## NaSn2As2 [No. 166], substitutional Ge on the As site (GeAs), substituted fraction x = 1/14
PBE results
substitutional energy: 0.95 eV

## Zn2SeTe (11-20) surface [No. 156], slab thickness = 4.2 Å
r2SCAN results
electron affinity: 2.84 eV

## In2GaAs2Sb (11-20) surface [No. 156], slab thickness = 8.6 Å
PBE+D4 results
remark: doubtful: it includes the strain energy of another functional's geometry
specific surface energy: 0.54 J/m²

## HfIrSi2 [Pmn21], (100) surface, 8.1 Å film
PBE results
specific surface energy: 1.43 J/m²